DFT results

1. GaAs, complex of boron replacing gallium and oxygen replacing arsenic (BGa–OAs), charge 0, spin 1/2, about C3v symmetry, nucleus: As with 4 Ga at 2.45 to 2.46 Å, 5.85 Å from the atom with the most spin, mean of 3 alike: r²SCAN on HSE06 geometries (remark: this charge is never the stable one) quadrupole coupling eQVzz/h of ⁷⁵As 4.03 MHz, net spin on the atom (in its Voronoi cell) 0.021 electrons